First-principles data

According to HSE06, AgCuZnGeTe4 (I-4) has a computed bandgap of 0.36 eV.
According to r²SCAN+U, orthorhombic cadmium manganese tin oxide (CdMnSnO₄) (Imma) has a computed bandgap of 0.00 eV.
At the r2SCAN level, MnBO3 (C2/c) shows a computed bandgap of 0.75 eV.
At the HSE06 level, monoclinic barium copper thorium telluride (Ba₂Cu₂ThTe₅) (C2/m) shows a computed bandgap of 0.71 eV.
At the r²SCAN+U level, trigonal barium magnesium antimonide (BaMg₂Sb₂) (P3̄m1) shows a computed bandgap of 1.20 eV.
According to HSE06, hydrogen bromide phase III has a computed bandgap of 5.91 eV.
According to HSE06, orthorhombic intermetallic BaCaSn (Pnma) has a computed bandgap of 0.58 eV.
According to r²SCANh, BaTa2O6 (Pbam) has a computed bandgap of 4.30 eV. Experiment gives BaTa2O6 (orthorhombic) a band gap of 4.1 eV.
According to DD-r²SCANH, cubic calcium scandate (CaSc₂O₄) (Fd3̄m) has a computed bandgap of 6.84 eV.
According to vdW-DF-cx, CdI2-type rhodium ditelluride has a computed bandgap of 0.00 eV. As measured, RhTe2 (phase not stated) has a band gap of 0 eV (a metal, no gap).
According to HSE06, Ca3Al2O6 (I4/mmm) has a computed bandgap of 4.22 eV.
At the HSE06 level, orthorhombic Mg2 S1 Se2 Zn1 (Cmc2₁) shows a computed bandgap of 3.58 eV.
At the r2SCAN level, Y4AsS3 (Pm-3m) shows a computed bandgap of 0.00 eV.
At the HSE06 level, rhombohedral magnesium manganese zirconium oxide (MgMnZr₂O₆) (R3) shows a computed bandgap of 4.59 eV.
According to HSE06, orthorhombic Ca1 Ge4 O12 Y2 (Cmme) has a computed bandgap of 5.27 eV.
At the HSE06 level, tetragonal zirconium oxysulfide shows a computed bandgap of 1.63 eV.
At the r2SCAN level, tetragonal bismuth nickel oxide (Bi₂NiO₆) (P4₂/mnm) shows a computed bandgap of 0.00 eV.
At the r2SCAN level, In5As3S3 (Pmm2) shows a computed bandgap of 0.66 eV.
According to rev-vdW-DF2, trigonal calcium silver selenide (CaAg₂Se₂) (P3̄m1) has a computed bandgap of 0.49 eV.
At the HSE06 level, monoclinic Br1 Nb1 Te4 (C2/c) shows a computed bandgap of 0.85 eV.
According to HSE06, rhombohedral yttrium indium selenide (Y₃InSe₆) (R3) has a computed bandgap of 2.11 eV.
At the DD-RSH-CAM with spin-orbit coupling level, tetragonal La2 O5 S2 Zr2 (I4/mmm) shows a computed bandgap of 3.83 eV.
At the HSE06 level, monoclinic CdC₆O₂N₁₀H₈ (P2₁/c) shows a computed bandgap of 5.98 eV.
At the DD-RSH-CAM with spin-orbit coupling level, trigonal In1 S3 Si1 (P3̄1m) shows a computed bandgap of 2.47 eV.
According to HSE06+D3, monoclinic potassium trifluoromethoxide (KCOF₃) (P2₁/c) has a computed bandgap of 8.55 eV.
At the HSE06 level, orthorhombic Al3 B1 N4 (Pmn2₁) shows a computed bandgap of 5.79 eV.
According to HSE06, monoclinic bismuth scandium oxide (BiScO₄) (P2/c) has a computed bandgap of 2.60 eV.
At the r2SCAN level, cubic intermetallic Au₂TiAl (Fm3̄m) shows a computed bandgap of 0.00 eV.
According to HSE06, Cu2ZnGeTeS3 (P1) has a computed bandgap of 1.52 eV.
According to HSE06, triclinic hafnium titanium oxide (Hf₇TiO₁₆) (P1̄) has a computed bandgap of 4.57 eV.
According to r2SCAN, hexagonal magnesium aluminum boride (Mg₂Al₃B₁₀) (P6/mmm) has a computed bandgap of 0.00 eV.
According to r2SCAN, hexagonal lutetium gold sulfide (LuAuS₂) (P6₃/mmc) has a computed bandgap of 1.89 eV.